Computed values

We ran DFT (PBEsol) on B1 NbC (-0.8% biaxial strain in the (001) plane) (remark: without LO-TO splitting) and found that its highest zone-center phonon frequency is 570 cm-1. Experiment gives unstrained NbC (Fm-3m) a zone-centre TO phonon of 17 THz (zone-centre optical mode, TO and LO not distinguished).
When Re3Mn3In2C2 (P4mm, #99) (+1% biaxial strain in the (110) plane) is calculated with r2SCAN meta-GGA (remark: not the ground state), the density of states within about 0.2 eV of the Fermi level is 0.680 states/eV per atom, the spin polarisation near the Fermi level is -35.47 % and the largest spin moment on one atom is 2.950 μB.
When Si5C4Ge (R3m) (at 4 GPa) is calculated with DFT (PBEsol) (remark: doubtful: the cell's symmetry or starting geometry may have kept it from a lower structure), the lattice constant a is 3.019 Å, the lattice constant c is 45.68 Å, the density is 3.607 g/cm³, the mean distance to the nearest neighbour is 1.921 Å, the shortest distance from Si to its first shell of neighbours is 1.855 Å and the longest distance from Si to its first shell of neighbours is 1.885 Å.
We ran DFT-LDA on Fe5CdO8 (F-43m, #216) (at 6 GPa) and found that its net magnetic moment is 0.90 μB/atom.
When ordered Cs0.5Rb0.5 (P4/mmm, #123) (+3% biaxial strain in the (100) plane) is calculated with PW91, the volume is 107.2 Å³/atom.
We ran PBE+D3(BJ) on In2Ga2SSe3 (P3m1, #156) and found that its bulk modulus is 29 GPa.
When WMoS2Se2 (Pm, #6) (-1.5% biaxial strain in the (001) plane) is calculated with vdW-DF-cx (remark: doubtful), the mean electron effective mass is 0.50 m_e.
We ran r2SCAN meta-GGA on ZrOS (P213) and found that its shear modulus (Hill average) is 58.45 GPa, its Young's modulus (Hill average) is 154.3 GPa, its elastic constant C11 is 216.8 GPa, its elastic constant C12 is 105.8 GPa and its elastic constant C44 is 60.47 GPa.
We ran DFT (PBE) on Ta2Nb4AsP5 (Cm, #8) (-0.5% uniaxial strain along [001]) and found that its longest distance from P to its first shell of neighbours is 2.566 Å and its mean transverse strain is 0.178 %.
We ran DFT (PBE) on pyrite-type PdAs2 and found that its density is 7.596 g/cm³, its mean distance to the nearest neighbour is 2.485 Å, its lattice constant a is 6.074 Å and its mean distance from the Pd site to its 6 nearest neighbours is 2.534 Å. In the lab, it shows a density of 7.93 g/cm³ (pyrite, single crystal, calculated from the measured unit cell) and a = 5.97 Å (C2 (pyrite type)).
When vacancy-ordered double perovskite Cs2TeCl6 (Fm-3m, #225) (-2.4% uniaxial strain along [110]) is calculated with DFT (PBE) (remark: doubtful), the hole mass (harmonic mean over directions) is 2.507 m_e.
We ran GFN1-xTB (tight binding) on Co3NiSi4 (R3, #146) (+1.5% uniaxial strain along [1-100]) and found that its energy relative to the unstrained cell is 1.291 meV/atom and its uniaxial stress, positive in tension is 2.236 GPa.
We ran rSCAN on PtCu3Al8 (C222, #21) and found that its density of states within about 0.4 eV of the Fermi level is 0.350 states/eV per atom.
When Cu2Co3Ni3 (P4mm, #99) is calculated with DFT (PBE), the density is 8.884 g/cm³, the mean distance to the nearest neighbour is 2.492 Å, the lattice constant a is 3.559 Å, the lattice constant c is 7.081 Å and the mean distance from the Cu site to its 12 nearest neighbours is 2.513 Å.
When ZrCrN2 (P-6m2, #187) is calculated with DFT (PBE), the density is 6.931 g/cm³, the mean distance to the nearest neighbour is 2.130 Å, the lattice constant a is 2.905 Å, the lattice constant c is 5.611 Å and the mean distance from the Cr site to its 6 nearest neighbours is 2.069 Å.
When La3TiAl2O9 (Cmmm, #65) is calculated with WC, the density of states within about 0.4 eV of the Fermi level is 0.245 states/eV per atom, the spin polarisation near the Fermi level is 40.96 % and the largest spin moment on one atom is 0.643 μB.